[PBE0] Na2AgCl3 [Immm], -1% biaxial strain in the (001) plane: lowest optical phonon at the zone centre (negative if imaginary) = 57.37 cm⁻¹
[PBEsol] AuAgICl [Cm]: lowest optical phonon at the zone centre (negative if imaginary) = 23.87 cm⁻¹, mean electronic relative permittivity = 4.637, long-wavelength refractive index (mean over directions) = 2.153
[BEEF-vdW] α-PdTi, +2.4% (100) biaxial strain: lowest optical phonon at the zone centre (negative if imaginary) = 63.12 cm⁻¹
[HSE06] TaZrBa2O6 [Fm-3m]: lowest optical phonon at the zone centre (negative if imaginary) = 108.5 cm⁻¹
[PET-MAD-S 1.6 (machine-learned potential)] InZn2MgCa [I-4m2]: lowest optical phonon at the zone centre (negative if imaginary) = 98.25 cm⁻¹
[HSE06] Ga2Ti6O [P-3m1]: lowest optical phonon at the zone centre (negative if imaginary) = 122.4 cm⁻¹
[r²SCAN] Ba4Te3O [Pm-3m]: lowest optical phonon at the zone centre (negative if imaginary) = -161.7 cm⁻¹, birefringence (extraordinary less ordinary index) = 0.000
[PBEsol] GaKO2 [P-3m1]: lowest optical phonon at the zone centre (negative if imaginary) = 95.75 cm⁻¹, mean electronic relative permittivity = 3.744, mean lattice thermal conductivity at 300 K = 9.183 W/(m K), lattice thermal conductivity across the c axis at 300 K = 9.781 W/(m K), lattice thermal conductivity along the c axis at 300 K = 7.988 W/(m K), mean lattice thermal conductivity at 300 K with a single isotope of each element = 9.250 W/(m K)
[PBEsol] La2SrS2F4 [I4/mmm], -1% (001) biaxial strain: lowest optical phonon at the zone centre (negative if imaginary) = 73.17 cm⁻¹
[SevenNet-l3i5 (machine-learned potential)] RuSc2PbO6 [R3], -1% (0001) biaxial strain: lowest optical phonon at the zone centre (negative if imaginary) = 86.31 cm⁻¹
[r²SCAN] B7N4P3 [I-4m2]: lowest optical phonon at the zone centre (negative if imaginary) = 191.7 cm⁻¹, mean lattice thermal conductivity at 300 K = 96.81 W/(m K), lattice thermal conductivity across the c axis at 300 K = 117.2 W/(m K), mean lattice thermal conductivity at 300 K with a single isotope of each element = 104.7 W/(m K)
[LDA] WV4Ti [F-43m], +2% (001) biaxial strain: lowest optical phonon at the zone centre (negative if imaginary) = 154.0 cm⁻¹
[HSE06] LaAl2Si2 [P-3m1], +1% biaxial strain in the (0001) plane: lowest optical phonon at the zone centre (negative if imaginary) = 135.1 cm⁻¹
[r²SCAN] In4YLa3S12 [Pm]: lowest optical phonon at the zone centre (negative if imaginary) = 29.85 cm⁻¹, mean electronic relative permittivity = 7.345, long-wavelength refractive index (mean over directions) = 2.710
[r²SCAN] ZnCu2SiS2Se2 [Fmm2], under an applied pressure of 2 GPa: lowest optical phonon at the zone centre (negative if imaginary) = 70.32 cm⁻¹
[vdW-DF-cx] PbMgSe2 [P-3m1]: lowest optical phonon at the zone centre (negative if imaginary) = 66.45 cm⁻¹
[PET-MAD-S 1.6 (machine-learned potential)] Zr2AgIn [Pmm2]: lowest optical phonon at the zone centre (negative if imaginary) = 55.28 cm⁻¹
[PBEsol] In2NaClBr2 [I4/mmm] (remark: doubtful: two programs disagree under PBEsol): lowest optical phonon at the zone centre (negative if imaginary) = -49.66 cm⁻¹
[PBEsol] ilmenite-type TiMgO3: lowest optical phonon at the zone centre (negative if imaginary) = 223.5 cm⁻¹, mean lattice thermal conductivity at 300 K = 11.11 W/(m K), lattice thermal conductivity across the c axis at 300 K = 11.53 W/(m K), lattice thermal conductivity along the c axis at 300 K = 10.27 W/(m K), mean lattice thermal conductivity at 300 K with a single isotope of each element = 11.21 W/(m K); vs experimental value: thermal conductivity = 7.53 W/(m K) (commercial dielectric ceramic grade), thermal conductivity = 6.7 W/(m K) (ceramic, 298 K, 1.7% porosity)
[r²SCAN] SnSrLi2Te2Se2 [Fmm2]: lowest optical phonon at the zone centre (negative if imaginary) = 59.28 cm⁻¹, mean electronic relative permittivity = 6.132, long-wavelength refractive index (mean over directions) = 2.476
[r²SCAN] Mg2STe [I-42d]: lowest optical phonon at the zone centre (negative if imaginary) = 72.72 cm⁻¹, mean lattice thermal conductivity at 300 K = 8.791 W/(m K), lattice thermal conductivity across the c axis at 300 K = 8.902 W/(m K), lattice thermal conductivity along the c axis at 300 K = 8.569 W/(m K), mean lattice thermal conductivity at 300 K with a single isotope of each element = 9.154 W/(m K)
[r²SCAN] GaCaSr [P4/nmm]: lowest optical phonon at the zone centre (negative if imaginary) = 64.26 cm⁻¹
[SOGGA] InMo3 [P4/mmm]: lowest optical phonon at the zone centre (negative if imaginary) = 125.8 cm⁻¹
[PBEsol] Zn4MgSTe4 [I-4]: lowest optical phonon at the zone centre (negative if imaginary) = 60.83 cm⁻¹, mean electronic relative permittivity = 7.912, long-wavelength refractive index (mean over directions) = 2.813, birefringence (extraordinary less ordinary index) = -0.015
[r²SCAN] Ni2YSi2 [I4/mmm]: lowest optical phonon at the zone centre (negative if imaginary) = 142.9 cm⁻¹
[PBEsol] SnCaO3 [Imma]: lowest optical phonon at the zone centre (negative if imaginary) = -38.11 cm⁻¹
[HSE06] CdZnHgSe3 [Cc], uniaxial strain ∥ [010]: +1%: lowest optical phonon at the zone centre (negative if imaginary) = 30.37 cm⁻¹
[EAM (force field)] Au4Ti [I4/m]: lowest optical phonon at the zone centre (negative if imaginary) = 71.24 cm⁻¹
[PET-OMat-S (machine-learned potential)] Al2Pt3Mo [P4/mmm]: lowest optical phonon at the zone centre (negative if imaginary) = 46.24 cm⁻¹
[PBEsol] CoV5 [P4/mmm]: lowest optical phonon at the zone centre (negative if imaginary) = 98.31 cm⁻¹
[r2SCAN+D3(BJ)] NbOClBr2 [C2], uniaxial strain ∥ [100]: -2.4%: lowest optical phonon at the zone centre (negative if imaginary) = 41.48 cm⁻¹
[r²SCAN] RuCu8 [I4/mmm]: lowest optical phonon at the zone centre (negative if imaginary) = 140.8 cm⁻¹